First-principles data

Calculations on the band of the symmetric S-O stretch of O bonded to Hf and S (mixed with the skeletal bend at S bonded to C and three O; one mode per cell) at the reacting site after the step OH* + MeSO3H → O3SMe* + H2O on hydroxylated (-111) surface of monoclinic HfO2 with 2.3 terminal OH/nm² and 2.3 bridging OH/nm² (slab model with a cell area of 1.3 nm²) with rev-vdW-DF2 (remark: the product may have lower forms) yield a mean length of the stretching bonds of 1.507 Å. Calculations on the band of the Si-O stretch of OH bonded to Si (mixed with the bend of OH bonded to Si; motion of the slab's own bonds; the 2nd highest in wavenumber of 3 such; one mode per cell) at the reacting site after the step O-HfBr3* + H → O-HfBr2* + HBr (earlier: HfBr4 binds at O-H and loses Br as HBr) on α-cristobalite SiO2(101) with a single-silanol density of 4.9 nm⁻² (slab model with a cell area of 1.6 nm²) with r²SCAN+rVV10 (remark: the product may have lower forms) yield a mean length of the stretching bonds of 1.631 Å, a Cartesian force constant between the bond's two atoms (along the bond) of 26.1 eV/Å² and a share of the named motion in the band of 47 %.